Calculated properties

PBEsol gives ScGaN2 in P2/m a mean distance from Ga to its 6 nearest neighbours of 2.158 Å. PBE predicts that ordered CdInAl₀.₅Ga₀.₅O₄ in C2/m, #12 has a mean distance from Ga to its 6 nearest neighbours of 2.057 Å and a mean distance from Al to its 6 nearest neighbours of 1.985 Å.